DFT results

At the r²SCAN+rVV10 level, Ag₂InGaTe₂Se₂ (110) [C2, #5] (Se termination above Ga, from the bulk band edges) shows an EA of 4.89 eV.
At the hybrid DFT (HSE06) level, the (111) surface plane of TlMoO₂(PO₄) [Fddd, #70] (O termination above O and TlO, from the bulk band edges) shows an EA of 4.52 eV.